DFT results

Q: What does r2SCAN+U+rVV10 give for FeZrCl6 [C2/c]?
A: The net magnetic moment is 0.00 μB per atom.

Task: estimate the r2SCAN+rVV10 result for Zr4PTe4 [C2/m].
Answer: resistivity times mean free path along worst axis 200 ×10⁻¹⁶ Ω m²

Task: estimate the r2SCAN+rVV10 result for K2PCl5 [I4mm].
Answer: formation energy -1.53 eV per atom

Q: What does r2SCAN give for LaIr2SnP [P4/nmm]?
A: The mean Bader charge (La) is 1.64 e, the mean Bader charge (Ir) is -0.91 e, the mean Bader charge (Sn) is 0.44 e and the mean Bader charge (P) is -0.28 e.